r²SCAN predicts that PtVGe (P2₁/m, no. 11) (+1.5% equibiaxial strain in (100)) has a softest optical mode frequency at q = 0 (negative if unstable) of 91.39 cm-1.
r²SCAN predicts that Hf₂N₂Se (Immm, no. 71) has a softest optical mode frequency at q = 0 (negative if unstable) of 55.99 cm-1, a directionally averaged lattice thermal conductivity κ_L at 300 K of 12.44 W m-1 K-1 and a directionally averaged lattice thermal conductivity at 300 K without isotope scattering of 12.71 W m-1 K-1.
SevenNet-0+D3(BJ) (machine-learned potential) predicts that Rb2TeO4 (I-42m) has a softest optical mode frequency at q = 0 (negative if unstable) of 29.65 cm-1.
HSE gives CrSe (P6₃/mmc, no. 194) (remark: not the ground state; doubtful: the run may have ended in a false, metastable or unconverged electronic or spin state) a softest optical mode frequency at q = 0 (negative if unstable) of -393.7 cm-1.
DFT-LDA gives NbBrCl (P3m1) (on the lattice of VBrCl) (remark: doubtful: a missing or small moment may come from starting with too little spin, or none) a softest optical mode frequency at q = 0 (negative if unstable) of 181.4 cm-1.
SOGGA predicts that Pb₂Pt (Fm-3m, no. 225) has a softest optical mode frequency at q = 0 (negative if unstable) of 98.36 cm-1.
GGA-PBEsol predicts that luzonite Cu₃AsS₄ (uniaxially strained by +3% along [100], zero transverse strain) has a softest optical mode frequency at q = 0 (negative if unstable) of 78.17 cm-1.
GGA-PBEsol gives TlCsTeSe₄ (Cm, no. 8) a softest optical mode frequency at q = 0 (negative if unstable) of 28.69 cm-1.
GGA-PBEsol gives GaZn₂PdBa (Imm2, no. 44) (at a pressure of 2 GPa) a softest optical mode frequency at q = 0 (negative if unstable) of 34.65 cm-1.
r²SCAN gives TiSi₄C₅ (I-4, no. 82) a softest optical mode frequency at q = 0 (negative if unstable) of 297.6 cm-1.
PET-OMAD-S (machine-learned potential) predicts that ZrAuGa (F-43m) has a softest optical mode frequency at q = 0 (negative if unstable) of 170.2 cm-1, a directionally averaged lattice thermal conductivity κ_L at 300 K of 14.34 W m-1 K-1 and a directionally averaged lattice thermal conductivity at 300 K without isotope scattering of 14.58 W m-1 K-1.
GGA-PBEsol gives In₂B₂PSbAs₂ (Pm, no. 6) (remark: doubtful: the k-mesh, or the interpolation on it, may be too coarse) a softest optical mode frequency at q = 0 (negative if unstable) of 51.69 cm-1.
GGA-PBEsol gives Ni₂PdW (I-4m2, no. 119) a softest optical mode frequency at q = 0 (negative if unstable) of 153.6 cm-1.
GGA-PBEsol gives Mo₂Ti (Cmcm, no. 63) a softest optical mode frequency at q = 0 (negative if unstable) of 152.8 cm-1.
PET-OMat-S (machine-learned potential) gives GeSiC (P3m1, no. 156) (at a pressure of 3 GPa) a softest optical mode frequency at q = 0 (negative if unstable) of 98.92 cm-1.
MACE-MPA-0 (machine-learned potential) predicts that Mn₂SrBa₂O₈ (R-3m, no. 166) (-0.75% equibiaxial strain in (0001)) has a softest optical mode frequency at q = 0 (negative if unstable) of -84.94 cm-1.
PET-OMat-S+D3(BJ) (machine-learned potential) gives In₃PAs₂ (Pmm2, no. 25) a softest optical mode frequency at q = 0 (negative if unstable) of 39.30 cm-1, a directionally averaged lattice thermal conductivity κ_L at 300 K of 19.67 W m-1 K-1 and a directionally averaged lattice thermal conductivity at 300 K without isotope scattering of 19.71 W m-1 K-1.
HISS predicts that Sn₂Ni₂ScLa (P-3m1, no. 164) has a softest optical mode frequency at q = 0 (negative if unstable) of 94.46 cm-1.
GGA-PBEsol gives NbTaZr₂O₈F₂ (P2, no. 3) a softest optical mode frequency at q = 0 (negative if unstable) of 91.36 cm-1.
DFT-LDA predicts that 1T-TiS₂ (-2% [11-20] uniaxial strain) has a softest optical mode frequency at q = 0 (negative if unstable) of 194.1 cm-1.
DFT-LDA gives ZnAuTiMg (F-43m, no. 216) (in the MgZrAuZn lattice) a softest optical mode frequency at q = 0 (negative if unstable) of 93.18 cm-1.
PET-MAD-S 1.6 (machine-learned potential) gives ordered SnSe₀.₈Te₀.₂ (R-3m, no. 166) (in the Pb₅Se₄Te lattice) a softest optical mode frequency at q = 0 (negative if unstable) of -69.86 cm-1.
GGA-PBEsol predicts that Rb₃ClBr₂ (P-3m1, no. 164) (in the Cs₃ClBr₂ lattice) has a softest optical mode frequency at q = 0 (negative if unstable) of 31.13 cm-1.
PET-MAD-S 1.6 (machine-learned potential) gives Ru₂LaSiAs (I4mm, no. 107) (at a pressure of 2 GPa) a softest optical mode frequency at q = 0 (negative if unstable) of 101.3 cm-1.
GGA-PBEsol predicts that Cd₃BeSeTe₃ (Cm, no. 8) has a softest optical mode frequency at q = 0 (negative if unstable) of 25.83 cm-1.
HSE gives RhNb₃ (Pm-3n, no. 223) (+1% [110] uniaxial strain) a softest optical mode frequency at q = 0 (negative if unstable) of 109.6 cm-1.
SevenNet-0 (machine-learned potential) predicts that Ge7C (Pmm2) (remark: doubtful: it relaxed to a cell whose proportions differ from the given one's by over 8%) has a softest optical mode frequency at q = 0 (negative if unstable) of 45.78 cm-1.
HSE gives GaSbSSe₃ (P1, no. 1) a softest optical mode frequency at q = 0 (negative if unstable) of 45.41 cm-1.
GGA-PBEsol predicts that α-ThSi2-type LaSi₂ (I4₁/amd, no. 141) has a softest optical mode frequency at q = 0 (negative if unstable) of 113.0 cm-1.
GGA-PBEsol predicts that Cd3Hg2Se5 (R3m) has a softest optical mode frequency at q = 0 (negative if unstable) of 19.65 cm-1.
PET-MAD-S 1.6 (machine-learned potential) gives ordered Cs₀.₄Li₀.₆At (C2/m, no. 12) (+3.6% equibiaxial strain in (100)) a softest optical mode frequency at q = 0 (negative if unstable) of 14.68 cm-1.
PET-OMat-S (machine-learned potential) predicts that B₃PAsSb (Imm2, no. 44) has a softest optical mode frequency at q = 0 (negative if unstable) of 139.5 cm-1.